DFT results

[r2SCAN+rVV10] clean tungsten (110) surface, dichlorobis(cyclopentadienyl)hafnium adsorbed on a full inhibitor layer of butanethiol (bound by BuSH → C4H9* + S* + ½ H2; 2.7 per nm²), less one molecule per cell,, supercell area of 1.48 nm² (remark: the inhibitors move aside, over an unknown barrier): nearest-neighbor distance from the molecule's Cl to surface W = 2.65 Å, z-position of the precursor Hf relative to the top heavy atom of the undisturbed layer = -0.1 Å, Bader charge of the adsorbate = -0.20 e